Simulation summary

RPBE//rev-vdW-DF2 predicts that the reaction 1/2 [RhCl(PF3)2]2(g) → Rh(s) + 2 PF3(g) + 1/2 Cl2(g) (remark: this method missed its lab check, putting depositions too far uphill) has a reaction energy from total electronic energies of 1.81 eV, a reaction free energy at 200 °C with each gas at 1 bar of 0.16 eV, a reaction free energy at 300 °C with each gas at 1 bar of -0.15 eV and a reaction free energy at 400 °C with each gas at 1 bar of -0.46 eV.
ωB97M-V/C-PCM//B3LYP-D4 gives the reaction in water with HF and Si(OH)(NH2)2(N(SiH3)2) as reactants and SiF(OH)(NH2)2 and SiH3(NHSiH3) as products (in pure water, 1 M undissociated molecules, continuum solvation only) (remark: checked against only a few measurements) a reaction Gibbs energy Δ_rG at 25 °C of -81.8 kJ/mol.
RPBE//r2SCAN+rVV10 predicts that the reaction O-H* + SiMe3(NEt2) → O-SiMe2(NEt2)* + CH4 (first ligand exchange) on alpha-cristobalite SiO2 (101) surface, single silanol coverage 4.9 /nm² (1.63 nm² surface cell) (remark: r2SCAN+rVV10 missed its lab check on barriers) has an activation energy from the adsorbed state of 2.11 eV, an apparent activation energy (TS relative to the separated reactants) of 2.32 eV, a barrier for the back reaction of the adsorbed products of 3.03 eV and an overall energy barrier including desorption (largest rise from any state to a later one) of 2.32 eV.
DD-PBE0 on HSE06 geometries predicts that the point defect Rh(Si) in Si-I (charge 0, spin 1/2, about C3v symmetry, nucleus: Si with 4 Si at 2.34 to 2.35 Å, 2.34 Å from the atom with the most spin, mean of 3 alike) (remark: sensitive to the k-mesh; the isotropic part lacks core polarization) has an isotropic ²⁹Si hyperfine parameter A_iso of 2.58 MHz and a b(²⁹Si) (A∥ = a + 2b) of 0.52 MHz.
r2SCAN+rVV10 gives TiO2 anatase ((001) thin film, in-plane strain 50% of that for lattice matching to SrRuO3, film space group I41/amd) (remark: not checked against measurements) a mean bond distance around Ti of 1.958 Å, a shortest Ti bond length of 1.955 Å, an ECN of Ti of 6, a maximum Ti displacement from the ideal position of 0.00 Å and a maximum O displacement from the ideal position of 0.03 Å.
rev-vdW-DF2 predicts that an ordered monolayer of the carboxylic acid C5H10O2 (R-COOH → RCOO* + H*, R = butyl, H* on a surface anion) on bare anatase TiO2(101) slab (remark: this kind of calculation missed its lab check; at one density or more, protons moved, so the layer isn't quite the equation's product) has a surface coverage that minimizes the energy per molecule (out of 2.58, 3.45 and 5.17) of 2.58 molecules/nm².
RPBE gives atomic O adsorbed on bare WC(0001), ending in W (surface coverage 1.14 /nm²) a shortest bond from adsorbate O to surface W of 2.08 Å.
DFT (PBEsol) predicts that perovskite BaTiO3 with 2 Ti replaced by Zr in a supercell of 8 formula units (one special quasirandom structure, stress-free, monoclinic Cm) (remark: not checked against measurements) has a lowest zone-centre optical mode frequency (40-atom cell, LO–TO splitting neglected) of 86 cm^-1 and a highest Γ-point optical phonon frequency (40-atom cell, without LO-TO splitting) of 808 cm^-1.
r2SCAN on r2SCAN+rVV10 geometries gives a surface O atom (bonded to H and 2 Hf; accepting an H bond from O, donating an H bond to O; 0.2 Å below the adsorbate-free surface's top heavy atom) beside reacted acetylacetone (enol) (split into C5H7O2 (on Hf) and H (on O)) on (001)-oriented monoclinic HfO2 after surface hydroxylation (7.6 × 10¹⁴ OH/cm² in bridging sites) (at a coverage of 0.95/nm²) (remark: other products may be lower) an O Bader charge (ground state) of -1.36 e and a Bader charge on O in the core-hole state, including the charge of the hole of -0.86 e.
HSE06+rVV10 on r2SCAN+rVV10 geometries predicts that one yttrium atom on free-standing monolayer 1H-WS2 with one tungsten vacancy (remark: not checked against measurements; leaving the opening costs more) has an out-of-plane migration barrier through the layer, starting at the deepest site of 3.94 eV.
ωB97X-D3(BJ) predicts that the gas-phase ligand-exchange reaction SiCl(CH3)3 + Si2H6 → SiH(CH3)3 + SiH3SiH2Cl has a distance between the newly bonded Si and H atoms in the first product of 1.49 Å, a Si–H Mayer bond order in the first product (new bond) of 0.94, a Hirshfeld atomic charge of silicon in product 1 of 0.36 e, a r_Si–Cl (new bond in product 2) of 2.06 Å, a Mayer bond index for the Si-Cl bond formed in the second product of 1.11 and a Hirshfeld charge of the reaction-site Si atom in the second product of 0.25 e.
r2SCAN on r2SCAN+rVV10 geometries predicts that a surface O atom (bonded to C of the adsorbate; 1.9 Å above the adsorbate-free surface's top heavy atom) beside reacted CF (split into CO (with O from the slab, on Ru) and F (on Ru)) on O-precovered Ru(0001) (0.25 ML, hcp sites, 2×2) (at a coverage of 0.99/nm²) (remark: other products may be lower) has an O Bader charge (ground state) of -1.13 e and a Bader charge on O in the core-hole state, including the charge of the hole of -0.71 e.
harmonic transition-state theory on RPBE//rev-vdW-DF2 predicts that the AlBr2Cl* → AlBrCl* + Br* step on the Al-terminated γ-TiAl(110) slab has a base-10 logarithm of the forward reaction rate constant in s⁻¹ at 200 °C of 11.2, a base-10 logarithm of the forward reaction rate constant in s⁻¹ at 300 °C of 11.5, a base-10 logarithm of the forward reaction rate constant in s⁻¹ at 400 °C of 11.6, a log10 of the reverse rate constant in s⁻¹ at 300 °C, per site at unit coverages of 11.1 and a log10 of the reactive sticking probability at 300 °C of 0.0.
PW6B95-D3(BJ)//ωB97X-D3(BJ) predicts that the gas-phase abstraction Ir(MeCp)(chd) + O → Ir(cyclo[C(CH2)CHCHCHCH])(chd) + OH (chd: 1,3-cyclohexadiene) (remark: the same calculation in ωB97M-V missed its lab check on transition metals' reaction enthalpies) has an enthalpy of reaction at 298 K of -47.7 kJ/mol.
ωB97X-D3(BJ) gives gaseous Zn(OEt)2⁺ (doublet, cation of: diethoxozinc) a shortest Zn–O bond length (central atom to ligand) of 1.744 Å, a longest Zn(center)–O(ligand) distance of 1.893 Å and an O–Zn–O angle of 172 deg.
PBEsol ΔSCF on r2SCAN+rVV10 geometries gives an N atom (bonded to 2 Si and 2 Ti of the surface) of adsorbed atomic N on pristine C54 TiSi2(001) (at a coverage of 0.64/nm²) (remark: not checked against measurements; the thin slab distorts; the surface is metastable, as it has a lower form) a N 1s binding energy shift relative to N bonded to 3 H in gas-phase NH3, with the work function of the adsorbate-free surface added of -4.72 eV.
CCSD(T)//ωB97X-D3(BJ) predicts that the process TiOF2(g) + e⁻ → TiF2(g) + O⁺(g) + 2e⁻ (remark: not checked against measurements; a large triples correction) has a thermodynamic threshold (T = 0 K) of 20.51 eV.
ωB97M-V//ωB97X-D3(BJ) predicts that the gas-phase dissociation GaH(NH2)2⁻ → Ga(NH2)2⁻ + H (remark: not checked against measurements; the ion is at best metastable) has a D(0 K) of 1.73 eV.
r2SCAN+rVV10 gives 6.25 cat.% Sr-doped ZrO2 in the m-phase (P21/c) with 3.12% of its O sites vacant for charge balance and the dopants progressively filling adjoining cation layers perpendicular to the b direction of the ferroelectric cell (σ = 0, Zr30Sr2O62 supercell) (remark: not checked against measurements) a shortest lattice parameter of the pseudocubic cell of 5.129 Å, an intermediate pseudocubic lattice parameter of 5.261 Å and a max(a_pc, b_pc, c_pc) of 5.306 Å.
ωB97M-V//r2SCAN+rVV10 predicts that the etch step CH3F(g) → CH3 (on 1 O) + F (on 1 Ti) (CH3F breaking its C-F bond) on pristine TiO2-terminated (001) facet of SrTiO3 in its tetragonal phase (1.21 nm² surface cell) (remark: not checked against measurements) has an adsorption energy E_ads prior to reaction, with negative values for exothermic adsorption of -0.71 eV and a reaction energy from the separated reactants to the product of -1.84 eV.
r2SCAN meta-GGA predicts that Lu3NiGa5 [P-62m] has a lattice parameter along the a axis of 6.723 Å and a lattice constant c of 4.124 Å.
r2SCAN meta-GGA predicts that diffusion of interstitial nitrogen in OsAl [Pm-3m] (at the top of the highest barrier on the 3D diffusion pathway, 3 Al and 2 Os neighboring N) has a lower vibrational energy ħω of N perpendicular to the migration path (host atoms fixed) of 83 meV and a higher vibrational energy ħω of N perpendicular to the migration path (host atoms fixed) of 86 meV.
r2SCAN+rVV10 gives a free-standing (0001) film of 12 cation layers cut from α (corundum, R-3c) Al2O3 (indexed on a 4.8 × 4.8 × 13.0 Å cell, bare) (remark: not checked against measurements) an avg. bond length (cation layer no. 1 from the surface, top/bottom avg.) of 1.798 Å, an avg. bond length (cation layer no. 2 from the surface, top/bottom avg.) of 1.901 Å, an avg. bond length (cation layer no. 3 from the surface, top/bottom avg.) of 1.903 Å, an avg. bond length (cation layer no. 4 from the surface, top/bottom avg.) of 1.899 Å, an avg. bond length (cation layer no. 5 from the surface, top/bottom avg.) of 1.899 Å and an avg. bond length (cation layer no. 6 from the surface, top/bottom avg.) of 1.899 Å.
ωB97M-V//ωB97X-D3(BJ) gives the gas-phase reaction Hf(CH3O)3Cp + cyclo[CH2SiH2CH2SiH2] → Hf(CH2SiH2CH2SiH2(cyclo[CHCHCHCHCH]))(CH3O)3 (second reactant: a molecular model of a carbosilane ring of two Si; surface modeled: a low-k organosilicate) (remark: another of the model's groups binds in the highest saddle, which may lie too low) a quantum tunnelling correction factor at 100 °C from the Eckart model for the highest transition state of 1, a quantum tunnelling correction factor at 200 °C from the Eckart model for the highest transition state of 1, a quantum tunnelling correction factor at 300 °C from the Eckart model for the highest transition state of 1 and a quantum tunnelling correction factor at 400 °C from the Eckart model for the highest transition state of 1.